With rev-vdW-DF2, we obtain for Pt<sub>3</sub>In<sub>4</sub> (R-3m, No. 166) a density of states within about 0.2 eV of the Fermi level of 0.376 states/eV per atom. Calculations on Hf<sub>2</sub>CuAl (Amm2, No. 38) with vdW-DF3-opt2 yield a density of states within about 0.2 eV of the Fermi level of 1.040 states/eV per atom and a mean Fermi velocity of 2.652 10⁵ m/s.